First-principles data

HSE06 hybrid DFT run on Nb₃W₅ intermetallic [#229], neutral C at an interstitial site, 32-atom cell, W-rich growth conditions (remark: doubtful: it includes the strain energy of another functional's geometry) finished: E_form = 0.29 eV
PET-OMat-S (machine-learned potential) run on ZnGaBi intermetallic [#216], neutral Bi-on-Ga antisite, relative to the pure elements, supercell of 24 atoms finished: E_form = 0.50 eV
r2SCAN meta-GGA run on Rh14CuAl [P4/mmm], neutral Rh vacancy (site 2 of 5), 32-atom cell, from the pure elements finished: E_form = 2.10 eV
PET-OMat-S (machine-learned potential) run on Au₃In₄Sn₂ intermetallic [#164], neutral native Sn interstitial, relative to the pure elements, supercell of 36 atoms finished: E_form = 1.71 eV
r²SCAN+D3(BJ)-ATM run on ZnO (zinc oxide) [#160], neutral H at an interstitial site, 32-atom cell, O-rich growth conditions (remark: doubtful: it includes the strain energy of another functional's geometry) finished: E_form = 1.51 eV
r²SCAN+SOC run on BaSi2 [P6/mmm], neutral Ba interstitial, 36-atom cell, Ba-rich (remark: doubtful: it includes the strain energy of another functional's geometry) finished: E_form = 3.22 eV
DFT-LDA run on Sc5Al3N8 [P4mm], neutral Al vacancy (site 2 of 2), 32-atom cell, from the pure elements (remark: doubtful: it includes the strain energy of another functional's geometry) finished: E_form = 7.73 eV
r2SCAN meta-GGA run on LiAg₃I₄ (lithium silver iodide) [#121], neutral Li-on-Ag antisite (site 1 of 2), relative to the pure elements, supercell of 32 atoms finished: E_form = -2.16 eV
rev-vdW-DF2 run on ordered Ge₀.₆Si₀.₄ [#44], neutral native Ge interstitial, 30-atom cell, Ge-rich growth conditions (remark: doubtful: it includes the strain energy of another functional's geometry) finished: E_form = 3.88 eV
r2SCAN meta-GGA run on MnN₄H₈Cl₂ [#12], neutral Cl vacancy, relative to the pure elements, supercell of 45 atoms finished: E_form = 4.50 eV
PET-OMAD-S (machine-learned potential) run on Ca3Ag2Zn [Cmmm], neutral H interstitial, 24-atom cell, from the pure elements finished: E_form = -0.35 eV
r2SCAN meta-GGA run on Ta₅Mo intermetallic [#123], neutral O at an interstitial site, 24-atom cell, Mo-rich growth conditions finished: E_form = -3.30 eV
r2SCAN meta-GGA run on Cs₂SrMnBr₆ (cesium strontium manganese bromide) [#164], neutral native Mn interstitial, relative to the pure elements, supercell of 30 atoms finished: E_form = 2.65 eV
r2SCAN meta-GGA run on La₂Pd₄GaAs₃ (lanthanum palladium gallium arsenide) [#115], neutral As-on-Pd antisite (site 2 of 3), relative to the pure elements, supercell of 30 atoms finished: E_form = 1.72 eV
rev-vdW-DF2 run on Cd₅Zn₃Se₆Te₂ [#160], neutral Cd-on-Te antisite (next to 4 Cd), relative to the pure elements, supercell of 48 atoms (remark: doubtful: it includes the strain energy of another functional's geometry) finished: E_form = 1.80 eV
PET-OMAD-S (machine-learned potential) run on HfPd2Si2 [I4/mmm], neutral Hf vacancy, 25-atom cell, from the pure elements finished: E_form = 3.23 eV